[r²SCAN] CsMn(CN)3 (Fm-3m): number of electrons in occupied 2p states per N atom = 3.8, barycentre of the filled part of the N 2p band referenced to the Fermi energy = -5.74 eV
[r²SCAN] AuBa2CaSr (P4/mmm): EFG V_zz (Au) = -12.2 ×10²¹ V/m², asymmetry parameter η of the Au EFG tensor = 0.00, magnitude of C_Q(Au) = 162 MHz
[r²SCAN] AuRhF5 (C2/c): EFG V_zz (Au) = -13.7 ×10²¹ V/m², asymmetry parameter η of the Au EFG tensor = 0.54, magnitude of C_Q(Au) = 182 MHz, highest Au NQR frequency = 95.1 MHz
[r2SCAN with spin–orbit coupling] AgMnOTe (P4/nmm): Mn orbital magnetic moment (spin quantization axis along c) = -0.012 μB, Mn orbital magnetic moment (spin quantization axis along a) = 0.008 μB, Te orbital magnetic moment (spin quantization axis along a) = -0.007 μB
[r²SCAN] BaCoNd2S5 (I4/mcm): average volume of barium atoms by Bader partitioning = 26.1 Å³, average volume of neodymium atoms by Bader partitioning = 18.4 Å³, average volume of cobalt atoms by Bader partitioning = 12.4 Å³, average volume of sulfur atoms by Bader partitioning = 26.9 Å³
[r2SCAN+rVV10] Pa-3 CuS2(100) on Cmc21 SrBi2Ta2O9(100): interface dipole Δ = 2.14 eV
[r²SCAN] AuCa2In (P4/mmm): magnitude of C_Q(Au) = 20.3 MHz, highest Au NQR frequency = 10.2 MHz
[HSE06 with spin–orbit coupling] AgAuCl4 (C2/c), valence-band holes: maximum S²σ/τ at 300 K = 14 ×10¹⁰ W/(m K² s), maximum S²σ/τ at 600 K = 23 ×10¹⁰ W/(m K² s), maximum S²σ/τ at 900 K = 26 ×10¹⁰ W/(m K² s)
[r2SCAN with spin–orbit coupling] BaN2Zr (P4/nmm): undoped Seebeck coefficient α at 600 K (scattering rate ∝ DOS) = -958 μV K⁻¹
[r²SCAN] AuIn2O8Pu (C2/m), Mössbauer signal from 197Au nuclei: Au Mössbauer ΔE_Q = 0.61 mm/s, EFG V_zz (Au) = 5.37 ×10²¹ V/m², asymmetry parameter η of the Au EFG tensor = 0.68
[r²SCAN] Tl2CaIrO6 (P21/c), 193Ir Mössbauer spectrum: Ir Mössbauer ΔE_Q = -3.30 mm/s, EFG V_zz (Ir) = -21.1 ×10²¹ V/m², asymmetry parameter η of the Ir EFG tensor = 0.30
[HSE06 with spin–orbit coupling] Ca3S8SnSr3 (R-3m), valence-band holes: Seebeck coefficient α for a doping density of 1e+18/cm³ at 600 K = 687 μV K⁻¹, Seebeck coefficient α for a doping density of 1e+19/cm³ at 600 K = 489 μV K⁻¹, Seebeck coefficient α for a doping density of 1e+20/cm³ at 600 K = 299 μV K⁻¹, Seebeck coefficient α for a doping density of 1e+21/cm³ at 600 K = 145 μV K⁻¹
[r²SCAN] CuIn2SeS3 (P1): rms vibrational amplitude of Se in the a direction at 298 K = 0.127 angstrom, u_rms(Se) along b at 298 K = 0.124 angstrom, Se c-axis RMS displacement at 298 K = 0.133 angstrom, rms vibrational amplitude of S in the a direction at 298 K = 0.122 angstrom, u_rms(S) along b at 298 K = 0.133 angstrom, S c-axis RMS displacement at 298 K = 0.119 angstrom
[r²SCAN] Ba8SbSn2 (C2/m): Fermi-level DOS including spin-orbit effects = 0.30 per eV per atom
[r²SCAN] PtSb (P21/m): EFG V_zz (Pt) = -7.94 ×10²¹ V/m², asymmetry parameter η of the Pt EFG tensor = 0.02
[r2SCAN+U] Ba2MnO6Po (Fm-3m): magnitude of C_Q(Mn) = 0.928 MHz, highest Mn NQR frequency = 0.278 MHz, EFG V_zz (Po) = -0.57 ×10²¹ V/m²